Calculated properties

Q: What does r²SCAN+rVV10 give for SiH3(NEt2) adsorbed on amorphous SiO2 with 4.1 OH per nm² (non-dissociative adsorption, θ = 0.69 nm⁻²) (remark: one small patch, and a learned potential made the glass; the surface is metastable, as it has a lower form)?
A: The total Bader charge summed over the adsorbate atoms, net of nuclear charge is 0.10 e and the vacuum energy level shift on adsorption is -0.25 eV.